Calculated properties

wurtzite AlN with Be on 12.5% of the cation sites and Zr on 12.5% of the cation sites, stress-free, one quasi-random Al36Be6Zr6N48 cell, single domain by r2SCAN+rVV10 (remark: not checked against measurements; linear only in small strains) → piezoelectric tensor element e31 -0.85 C/m2, piezoelectric tensor element e15 -0.22 C/m2, piezoelectric modulus e31,f of a laterally clamped film -1.21 C/m2
5-layer stack of MoS2 in AbA BcB CaC AbA BaB stacking, sites lettered from the bottom, anions in capitals by r2SCAN+rVV10 (remark: not checked against measurements) → per-interface interlayer cohesive energy 22.19 meV Å⁻², electrostatic potential step Δφ across the slab (vacuum above minus below) -168.8 mV, OOP 2D polarization (positive when pointing up) -1.495 pC/m
gas-phase reaction SiHCl3 + H2O → SiHCl2(OH) + HCl by r2SCAN-D4//PBE0-D3(BJ) (remark: not checked against measurements; the barrier from the reactants' complex may be much higher) → enthalpy of activation at 298 K (one step, relative to separated reactants) 60.7 kJ/mol
F_O in amorphous In-Zn oxide (In:Zn = 1:2), at an O site originally bonded to Zn at 2.02 Å, In at 2.09 Å, In at 2.13 Å, Zn at 2.22 Å, Fermi level at the conduction band minimum, against ½F2 and ½O2 by DD-PBE0 (remark: a learned potential made the glass; not checked against measurements; one site in one model; may include the glass's own relaxation; the ion has left its site, so it's more like an interstitial near a neutral vacancy) → formation energy at charge -1 -0.58 eV